Q: What does GGA-PBEsol give for Ag2CuSn in P3m1 (at 4 GPa)?
A: The V/N is 16.9 Å³/atom.

Q: What does PET-OMat-S+D3(BJ) (machine-learned potential) give for InAl2N3 in Cm (+1.6% biaxial strain in the (100) plane)?
A: The V/N is 12.2 Å³/atom.